Computed values

Q: What does DFT-LDA give for neutral antisite W on the Mo sublattice (W_{Mo}) in W2Mo (P-3m1) (Mo-rich limit, 27-atom supercell) (remark: doubtful: it includes the strain energy of another functional's geometry)?
A: The defect formation energy is -0.01 eV.

Q: What does PET-OMat-S (machine-learned potential) give for neutral interstitial As (As_{i}) in zinc-blende GaAs (As-rich limit, 32-atom supercell)?
A: The defect formation energy is 3.16 eV.

Task: estimate the LAK result for neutral antisite Ta on the Nb sublattice (Ta_{Nb}) in TaNbO5 (P2_1/m) (28-atom cell, μ_i = μ_i(pure element)) (remark: doubtful: it includes the strain energy of another functional's geometry).
Answer: defect formation energy -0.72 eV

Q: What does r2SCAN meta-GGA give for a neutral H interstitial in TaWMoSi6 (Cm) (27-atom cell, from the pure elements)?
A: The defect formation energy is 0.81 eV.

Task: estimate the GGA-PBEsol result for a neutral As interstitial in CuPt-ordered Ga2AsSb (R3m) (28-atom cell, from the pure elements).
Answer: defect formation energy 2.42 eV

Q: What does r2SCAN meta-GGA give for a neutral Mg vacancy in spinel MgIn2O4 (Fd-3m) (28-atom cell, from the pure elements)?
A: The defect formation energy is 9.52 eV.

Q: What does GGA-PBE give for neutral antisite Ca on the Mg sublattice (Ca_{Mg}) in CaMg2As2 (P-3m1) (30-atom cell, μ_i = μ_i(pure element))?
A: The defect formation energy is -0.20 eV.

Q: What does DFT-LDA give for the neutral Li interstitial (Li_{i}) in Na3OCl (Pm-3m) (35-atom cell, μ_i = μ_i(pure element))?
A: The defect formation energy is 1.34 eV.